We ran DFT-r2SCAN on tetragonal Sc5Ir4Ga (#123) (remark: metallic, and in good metals electrons carry most of the heat) and found that its ratio of bulk to shear moduli (K/G) is 2.30, its longitudinal wave velocity is 4.75 km s⁻¹, its sound velocity vT (shear mode) is 2.49 km s⁻¹, its mean sound velocity vm is 2.79 km s⁻¹, its characteristic Debye temperature Θ is 323 K and its lower limit of lattice thermal conductivity is 0.82 W m-1 K-1.
When sulvanite Cu3NbSe4 is calculated with DFT-r2SCAN, the ratio of bulk to shear moduli (K/G) is 1.54, the longitudinal wave velocity is 3.61 km s⁻¹, the sound velocity vT (shear mode) is 2.13 km s⁻¹, the mean sound velocity vm is 2.36 km s⁻¹, the characteristic Debye temperature Θ is 248 K and the lower limit of lattice thermal conductivity is 0.55 W m-1 K-1.
We ran DFT-r2SCAN on tetragonal SrAg2F8 (#97) and found that its ratio of bulk to shear moduli (K/G) is 2.86, its longitudinal wave velocity is 3.32 km s⁻¹, its sound velocity vT (shear mode) is 1.62 km s⁻¹, its mean sound velocity vm is 1.82 km s⁻¹, its characteristic Debye temperature Θ is 215 K and its lower limit of lattice thermal conductivity is 0.58 W m-1 K-1.
When orthorhombic Pt2RhAl (#69) is calculated with DFT-r2SCAN (remark: metallic, and in good metals electrons carry most of the heat), the ratio of bulk to shear moduli (K/G) is 3.70, the longitudinal wave velocity is 4.64 km s⁻¹, the sound velocity vT (shear mode) is 2.07 km s⁻¹, the mean sound velocity vm is 2.33 km s⁻¹, the characteristic Debye temperature Θ is 286 K and the lower limit of lattice thermal conductivity is 0.83 W m-1 K-1.
We ran DFT-r2SCAN on monoclinic Ba2Ir2Al3 (#12) (remark: metallic, and in good metals electrons carry most of the heat) and found that its ratio of bulk to shear moduli (K/G) is 2.11, its longitudinal wave velocity is 4.02 km s⁻¹, its sound velocity vT (shear mode) is 2.17 km s⁻¹, its mean sound velocity vm is 2.42 km s⁻¹, its characteristic Debye temperature Θ is 252 K and its lower limit of lattice thermal conductivity is 0.57 W m-1 K-1.
When trirutile V2WO6 is calculated with r2SCAN+U, the ratio of bulk to shear moduli (K/G) is 2.27, the longitudinal wave velocity is 7.37 km s⁻¹, the sound velocity vT (shear mode) is 3.89 km s⁻¹, the mean sound velocity vm is 4.34 km s⁻¹, the characteristic Debye temperature Θ is 588 K and the lower limit of lattice thermal conductivity is 1.7 W m-1 K-1.
We ran DFT-r2SCAN on tetragonal Zr8Rh3Ag (#123) (remark: metallic, and in good metals electrons carry most of the heat) and found that its ratio of bulk to shear moduli (K/G) is 2.55, its longitudinal wave velocity is 4.98 km s⁻¹, its sound velocity vT (shear mode) is 2.53 km s⁻¹, its mean sound velocity vm is 2.83 km s⁻¹, its characteristic Debye temperature Θ is 312 K and its lower limit of lattice thermal conductivity is 0.76 W m-1 K-1.
When orthorhombic Hf3NbGa2 (#65) is calculated with DFT-r2SCAN (remark: metallic, and in good metals electrons carry most of the heat), the ratio of bulk to shear moduli (K/G) is 2.15, the longitudinal wave velocity is 4.28 km s⁻¹, the sound velocity vT (shear mode) is 2.29 km s⁻¹, the mean sound velocity vm is 2.56 km s⁻¹, the characteristic Debye temperature Θ is 287 K and the lower limit of lattice thermal conductivity is 0.70 W m-1 K-1.